Calculated properties

1. ordered Ga₀.₅Al₀.₅F₃ in R3̄, No. 148, temperature: 300: Boltzmann equation in the hybrid HSE06 average lattice thermal conductivity at 300 K from the Boltzmann transport equation (HSE06) 8.58 W/mK, κ_L along the lowest-κ direction at 300 K (HSE06, BTE) 7.82 W/mK, anisotropy factor κ_lat(max)/κ_lat(min) at T = 300 K from the BTE with the HSE06 hybrid functional 1.29, average phonon linewidth as a percentage of frequency at 300 K from a BTE calculation at the HSE06 level 1.84 %, relative coherence contribution to the lattice thermal conductivity at 300 K (BTE, HSE06) 5.10 %
2. AlV3O6F2 in Pmma, temperature: 300: Boltzmann equation in the hybrid HSE06 (remark: without scattering by spins) average lattice thermal conductivity at 300 K from the Boltzmann transport equation (HSE06) 19.21 W/mK, HSE06 lattice thermal conductivity along the least conductive direction at 300 K 4.32 W/mK, ratio of the largest to the smallest principal lattice thermal conductivity at 300 K calculated with the HSE06 hybrid functional 7.7
3. zinc gallium tin nitride ZnGa₂SnN₄ in I4̄2m, No. 121, temperature: 300: Boltzmann equation in the hybrid HSE06 average lattice thermal conductivity at 300 K from the Boltzmann transport equation (HSE06) 76.23 W/mK, κ_L along the lowest-κ direction at 300 K (HSE06, BTE) 75.99 W/mK, anisotropy factor κ_lat(max)/κ_lat(min) at T = 300 K from the BTE with the HSE06 hybrid functional 1.00, average phonon linewidth as a percentage of frequency at 300 K from a BTE calculation at the HSE06 level 0.29 %, relative coherence contribution to the lattice thermal conductivity at 300 K (BTE, HSE06) 0.14 %
4. TlBaMg₃V₃O₁₂ in C2/c, No. 15, temperature: 300: Boltzmann equation in the hybrid HSE06 average lattice thermal conductivity at 300 K from the Boltzmann transport equation (HSE06) 1.31 W/mK, κ_L along the lowest-κ direction at 300 K (HSE06, BTE) 1.07 W/mK, anisotropy factor κ_lat(max)/κ_lat(min) at T = 300 K from the BTE with the HSE06 hybrid functional 1.52, average frequency-normalised phonon broadening at 300 K at the HSE06 level 3.9 %, relative coherence contribution to the lattice thermal conductivity at 300 K (BTE, HSE06) 44.67 %
5. MgZrSb2O8 in Immm, temperature: 300, grain: 20: Boltzmann equation in the hybrid HSE06 average lattice thermal conductivity at 300 K from the Boltzmann transport equation (HSE06) 21.70 W/mK, κ_L along the lowest-κ direction at 300 K (HSE06, BTE) 14.93 W/mK, anisotropy factor κ_lat(max)/κ_lat(min) at T = 300 K from the BTE with the HSE06 hybrid functional 1.78, average phonon linewidth as a percentage of frequency at 300 K from a BTE calculation at the HSE06 level 1.10 %, relative coherence contribution to the lattice thermal conductivity at 300 K (BTE, HSE06) 1.51 %, κ_l,avg (HSE06, T = 300 K, grain size 20 nm) 6.6 W/mK
6. zinc palladium oxide ZnPd₃O₇ in R3̄, No. 148, temperature: 300: Boltzmann equation in the hybrid HSE06 average lattice thermal conductivity at 300 K from the Boltzmann transport equation (HSE06) 42.17 W/mK, κ_L along the lowest-κ direction at 300 K (HSE06, BTE) 8.92 W/mK, anisotropy factor κ_lat(max)/κ_lat(min) at T = 300 K from the BTE with the HSE06 hybrid functional 6.59, average phonon linewidth as a percentage of frequency at 300 K from a BTE calculation at the HSE06 level 0.60 %, relative coherence contribution to the lattice thermal conductivity at 300 K (BTE, HSE06) 1.00 %
7. Ni11Ge2O16 in P-1, temperature: 300: Boltzmann equation in the hybrid HSE06 (remark: without scattering by spins, k-mesh untested) average lattice thermal conductivity at 300 K from the Boltzmann transport equation (HSE06) 14.12 W/mK, κ_L along the lowest-κ direction at 300 K (HSE06, BTE) 12.99 W/mK, anisotropy factor κ_lat(max)/κ_lat(min) at T = 300 K from the BTE with the HSE06 hybrid functional 1.19
8. platinum titanium oxide PtTiO₄ in Cmmm, No. 65, temperature: 300: Boltzmann equation in the hybrid HSE06 average lattice thermal conductivity at 300 K from the Boltzmann transport equation (HSE06) 22.67 W/mK, κ_L along the lowest-κ direction at 300 K (HSE06, BTE) 12.26 W/mK, anisotropy factor κ_lat(max)/κ_lat(min) at T = 300 K from the BTE with the HSE06 hybrid functional 3.42, average phonon linewidth as a percentage of frequency at 300 K from a BTE calculation at the HSE06 level 3.18 %, relative coherence contribution to the lattice thermal conductivity at 300 K (BTE, HSE06) 2.04 %
9. platinum tin oxide Pt₂SnO₆ in P2/m, No. 10, temperature: 300: Boltzmann equation in the hybrid HSE06 average lattice thermal conductivity at 300 K from the Boltzmann transport equation (HSE06) 42.14 W/mK, HSE06 lattice thermal conductivity along the least conductive direction at 300 K 12.38 W/mK, ratio of the largest to the smallest principal lattice thermal conductivity at 300 K calculated with the HSE06 hybrid functional 7.5, average frequency-normalised phonon broadening at 300 K at the HSE06 level 0.4 %, relative coherence contribution to the lattice thermal conductivity at 300 K (BTE, HSE06) 0.33 %
10. aluminum sulfide Al₂S₃ in Cmc2₁, No. 36, temperature: 300: Boltzmann equation in the hybrid HSE06 average lattice thermal conductivity at 300 K from the Boltzmann transport equation (HSE06) 10.87 W/mK, HSE06 lattice thermal conductivity along the least conductive direction at 300 K 8.70 W/mK, anisotropy factor κ_lat(max)/κ_lat(min) at T = 300 K from the BTE with the HSE06 hybrid functional 1.53, average phonon linewidth as a percentage of frequency at 300 K from a BTE calculation at the HSE06 level 0.95 %, relative coherence contribution to the lattice thermal conductivity at 300 K (BTE, HSE06) 1.47 %
11. barium lutetium hafnium oxide Ba₄Lu₄HfO₁₂ in P3̄, No. 147, temperature: 300: Boltzmann equation in the hybrid HSE06 average lattice thermal conductivity at 300 K from the Boltzmann transport equation (HSE06) 3.66 W/mK, κ_L along the lowest-κ direction at 300 K (HSE06, BTE) 3.47 W/mK, anisotropy factor κ_lat(max)/κ_lat(min) at T = 300 K from the BTE with the HSE06 hybrid functional 1.08, average frequency-normalised phonon broadening at 300 K at the HSE06 level 3.1 %, relative coherence contribution to the lattice thermal conductivity at 300 K (HSE06) 13 %
12. InGa7Se11 in P1, temperature: 300: Boltzmann equation in the hybrid HSE06 average lattice thermal conductivity at 300 K from the Boltzmann transport equation (HSE06) 0.91 W/mK, κ_L along the lowest-κ direction at 300 K (HSE06, BTE) 0.80 W/mK, anisotropy factor κ_lat(max)/κ_lat(min) at T = 300 K from the BTE with the HSE06 hybrid functional 1.26, average phonon linewidth as a percentage of frequency at 300 K from a BTE calculation at the HSE06 level 2.10 %, relative coherence contribution to the lattice thermal conductivity at 300 K (BTE, HSE06) 14.00 %
13. beryllium nickel oxide Be₂NiO₃ in P4̄m2, No. 115, temperature: 300: Boltzmann equation in the hybrid HSE06 average lattice thermal conductivity at 300 K from the Boltzmann transport equation (HSE06) 114.93 W/mK, κ_L along the lowest-κ direction at 300 K (HSE06, BTE) 41.66 W/mK, anisotropy factor κ_lat(max)/κ_lat(min) at T = 300 K from the BTE with the HSE06 hybrid functional 3.64, average phonon linewidth as a percentage of frequency at 300 K from a BTE calculation at the HSE06 level 0.22 %, relative coherence contribution to the lattice thermal conductivity at 300 K (BTE, HSE06) 0.17 %
14. MgMnTeO6 in P42nm, temperature: 300: Boltzmann equation in the hybrid HSE06 (remark: without scattering by spins) average lattice thermal conductivity at 300 K from the Boltzmann transport equation (HSE06) 26.91 W/mK, κ_L along the lowest-κ direction at 300 K (HSE06, BTE) 24.60 W/mK, anisotropy factor κ_lat(max)/κ_lat(min) at T = 300 K from the BTE with the HSE06 hybrid functional 1.28
15. potassium barium copper oxide K₇Ba₅Cu₇O₁₂ in Cm, No. 8, temperature: 300: Boltzmann equation in the hybrid HSE06 average lattice thermal conductivity at 300 K from the Boltzmann transport equation (HSE06) 1.47 W/mK, κ_L along the lowest-κ direction at 300 K (HSE06, BTE) 1.36 W/mK, anisotropy factor κ_lat(max)/κ_lat(min) at T = 300 K from the BTE with the HSE06 hybrid functional 1.12, average frequency-normalised phonon broadening at 300 K at the HSE06 level 4.0 %, relative coherence contribution to the lattice thermal conductivity at 300 K (HSE06) 22 %
16. La2GaAlO6 in P21/c, temperature: 300: Boltzmann equation in the hybrid HSE06 average lattice thermal conductivity at 300 K from the Boltzmann transport equation (HSE06) 4.48 W/mK, κ_L along the lowest-κ direction at 300 K (HSE06, BTE) 3.86 W/mK, anisotropy factor κ_lat(max)/κ_lat(min) at T = 300 K from the BTE with the HSE06 hybrid functional 1.32, average phonon linewidth as a percentage of frequency at 300 K from a BTE calculation at the HSE06 level 2.97 %, relative coherence contribution to the lattice thermal conductivity at 300 K (BTE, HSE06) 17.81 %